DFT results

[TASK] oxygen vacancy with incorporated nitrogen near the interface between amorphous Al2O3 and the amorphous In3GaZn2O8 beneath it, z = 2.6 Å into amorphous In3GaZn2O8, with z = 0 at interface 1 (remark: one site in one model; a metastable level in HSE06; the glass itself may hold the carrier; includes a wider rearrangement of the stack; the same calculation in HSE06 missed its lab check): +2/+1 CTL referenced to the VBM of amorphous In3GaZn2O8 = 1.24 eV, 0/-1 CTL referenced to the VBM of amorphous In3GaZn2O8 = 0.96 eV
[DFT-r2SCAN] interstitial H near the interface of amorphous HfO2 on amorphous In3GaZn2O8, 6.3 Å into the amorphous In3GaZn2O8 from interface 1, bonded to 1 O at charge +1, bonded to 2 In at charge -1 (remark: one site in one model; a metastable level in HSE06; the glass itself may hold the carrier; its depth differs with its charge; the same calculation in HSE06 missed its lab check): 0/-1 CTL referenced to the VBM of amorphous In3GaZn2O8 = 0.64 eV